Q: What does DFT (r2SCAN) give for IrRhSi2 [P21/m, monoclinic]?
A: The formation energy is -0.8 eV per atom.

Q: What does DFT (r2SCAN) give for B6O3N4(0001) surface [P-62m, hexagonal]?
A: The surface energy is 0.0 J/m².